Task: estimate the rSCAN result for Hf3Zr2O10 (I4/mmm).
Answer: average electron effective mass 1.05 m_e